KBiO2 (C2/c), Pb substituting for Bi, 1 in 8 / r2SCAN / total spin moment m_s of the cell: 1 Bohr magnetons / maximum spin magnetic moment on a single atom: 0.174 Bohr magnetons
Ga8S2Se5Te (P1, No. 1), neutral antisite Te on the Ga sublattice (TeGa) (site 6 of 8), 32-atom cell / rVV10 (remark: doubtful) / total spin moment m_s of the cell: 0.335 Bohr magnetons / maximum spin magnetic moment on a single atom: 0.099 Bohr magnetons
AsCuGa2Se2 (I-4m2, No. 119), substitutional Bi on the Se site (BiSe), 1 in 10 / mBEEF / total spin moment m_s of the cell: 0.995 Bohr magnetons / maximum spin magnetic moment on a single atom: 0.202 Bohr magnetons
Cd8Se3Te5 (Cm, No. 8), substitutional Mn on the Cd site (MnCd) (site 5 of 5), 1 in 16 / r2SCAN+rVV10 / total spin moment m_s of the cell: 5 Bohr magnetons / maximum spin magnetic moment on a single atom: 4.468 Bohr magnetons
β-NaFeO2-type MgN2Si, substitutional Co on the Si site (CoSi), 1 in 8 / TASK / total spin moment m_s of the cell: 4.997 Bohr magnetons / maximum spin magnetic moment on a single atom: 3.098 Bohr magnetons
H6PtSr2 (Cmce, No. 64), neutral interstitial H (H_i), 36-atom cell / r2SCAN (remark: doubtful) / total spin moment m_s of the cell: 0.333 Bohr magnetons / maximum spin magnetic moment on a single atom: 0.091 Bohr magnetons
melilite-type Ge2MnOS6Sr2, substitutional In on the Ge site (InGe), 1 in 8 / PBEsol (remark: not the ground state) / total spin moment m_s of the cell: 19 Bohr magnetons / maximum spin magnetic moment on a single atom: 3.965 Bohr magnetons
CuFSSr (P4/nmm, No. 129), substitutional Bi on the S site (BiS), 1 in 8 / r2SCAN (remark: doubtful) / total spin moment m_s of the cell: 0.333 Bohr magnetons / maximum spin magnetic moment on a single atom: 0.056 Bohr magnetons
cubic CuO4Rh2, substitutional P on the O site (PO), 1 in 16 / HSE06 / total spin moment m_s of the cell: 3 Bohr magnetons / maximum spin magnetic moment on a single atom: 0.712 Bohr magnetons
SiSn (I-4, No. 82), substitutional Co on the Si site (CoSi) (next to 4 Si), 1 in 15 / r2SCAN+rVV10 / total spin moment m_s of the cell: 1 Bohr magnetons / maximum spin magnetic moment on a single atom: 0.958 Bohr magnetons
GaLa3O6 (Cmc21, No. 36), substitutional H on the O site (HO) (site 1 of 4), 1 in 24 / PBEsol / total spin moment m_s of the cell: 1 Bohr magnetons / maximum spin magnetic moment on a single atom: 0.070 Bohr magnetons
CeKS4Si (P21/m, No. 11), substitutional N on the S site (NS) (site 2 of 3), 12.5% N / PBEsol+SOC (remark: doubtful: the moment doesn't fit the electron count, so bands are partly filled on this k-mesh) / total spin moment m_s of the cell: 0.865 Bohr magnetons / maximum spin magnetic moment on a single atom: 0.663 Bohr magnetons / magnitude of the largest atomic orbital magnetic moment: 0.580 Bohr magnetons
AlGaIn6N8 (Cm, No. 8), neutral vacant In site (VIn) (site 2 of 6), 32-atom cell / r2SCAN / total spin moment m_s of the cell: 3 Bohr magnetons / maximum spin magnetic moment on a single atom: 0.695 Bohr magnetons
L12 Pd3Sn (Pm-3m, No. 221), substitutional Ni on the Pd site (NiPd), 4.17% Ni / r2SCANh (remark: doubtful) / total spin moment m_s of the cell: 0.249 Bohr magnetons / maximum spin magnetic moment on a single atom: 0.158 Bohr magnetons
CaSbSr (I4/mmm, No. 139), substitutional Si on the Sb site (SiSb), 1 in 10 / WC / total spin moment m_s of the cell: 1 Bohr magnetons / maximum spin magnetic moment on a single atom: 0.070 Bohr magnetons
Cl3Rb (P-1, No. 2), substitutional Se on the Cl site (SeCl) (site 2 of 3), 1 in 18 / PBEsol / total spin moment m_s of the cell: 1 Bohr magnetons / maximum spin magnetic moment on a single atom: 0.434 Bohr magnetons